## anatase cell of 16 TiO2 units with 1 of its oxygen atoms replaced by sulfur, stress-free, space group P1, the ideal anatase cell's axes a ≤ b
PBEsol on r2SCAN+rVV10 geometries results
remark: not checked against measurements; functionals give different space groups
average Born effective charge of Ti along the a axis: 6.32 e
average Born effective charge of Ti along the b axis: 6.39 e
Born effective charge along c averaged over all Ti ions: 5.69 e
average Born effective charge of O along the a axis: -3.25 e
average Born effective charge of O along the b axis: -3.18 e
Born effective charge along c averaged over all O ions: -2.89 e